When a chlorine substitutional on nitrogen (Cl_N) (site 2 of 2) in orthorhombic MgSiN2 (#33) (1 in 16) is calculated with optB88-vdW (remark: doubtful: it includes the strain energy of another functional's geometry), the substitution energy is 5.26 eV. We ran AM05 on a germanium substitutional on gallium (Ge_Ga) in ordered Sc0.4Ga0.2Al0.4N (#166) (1 in 4) (remark: doubtful: it includes the strain energy of another functional's geometry) and found that its substitution energy is 1.54 eV.